DFT results

Q: What does GFN1-xTB (tight binding) give for GaIn2P3 [P3m1]?
A: The single-crystal elastic constant C44 is 26.46 GPa, the Hill-averaged Poisson ratio is 0.315, the hardness (Vickers, empirical estimate) is 4.469 GPa, the longitudinal acoustic velocity (polycrystalline average) is 5.012 km s⁻¹, the polycrystalline transverse sound velocity is 2.604 km s⁻¹ and the elastic Debye temperature θD is 297.2 K.